crystal & method & remark & ε$_s$ \\
\hline
Si$_{27.2}$Al$_{11.7}$O$_{39.8}$N$_{21.4}$ glass & DFT-r2SCAN & a learned potential made the glass & 6.69 \\